Computed values

r2SCAN predicts that cesium iron oxide (CsFeO2) [I-42d] has a theoretical direct band gap of 2.94 eV.
When Rh2O3 (III, Pbca) is measured, the band gap is 1.2 eV. r2SCAN predicts that rhodium(III) oxide (Rh2O3) [Pbcn] has a theoretical direct band gap of 0.98 eV.
HSE06 gives PbSb2Te4 [P-3m1] a theoretical direct band gap of 1.06 eV.
r2SCAN gives SrTiSiO5 [C2/c] a theoretical direct band gap of 3.41 eV.
HSE06 predicts that Zn3AsCl3 [P-3m1] has a theoretical direct band gap of 3.01 eV.
HSE06 gives gallium aluminum telluride (GaAlTe2) [I4cm] a theoretical direct band gap of 0.65 eV.
HSE06 predicts that ZnGaBS4 [I-4] has a theoretical direct band gap of 3.75 eV, a density ρ of 3.60 g/cm^3 and an E_hull (compound itself excluded from the hull) of 44 meV atom⁻¹.
HSE06 gives sodium orthoantimonate (Na3SbO4) [P2/c] a theoretical direct band gap of 4.21 eV.
When IrPS (pyrite type) is measured, the density is 9.4 g/cm³ (298 K, X-ray density). HSE06 predicts that IrPS [Pca21] has a theoretical direct band gap of 3.37 eV, a bandgap calculated with spin–orbit coupling (SOC) of 2.47 eV, a density ρ of 9.45 g/cm^3 and an E_hull (compound itself excluded from the hull) of -229 meV atom⁻¹.
HSE06 predicts that potassium actinium tin oxide (KAcSn2O6) [Cm] has a theoretical direct band gap of 3.14 eV.
HSE06 gives Hg3Ge2O5 [C2] a theoretical direct band gap of 2.26 eV.
HSE06 gives Sn3SeS2 [Ama2] a theoretical direct band gap of 1.00 eV and a bandgap calculated with spin–orbit coupling (SOC) of 0.84 eV.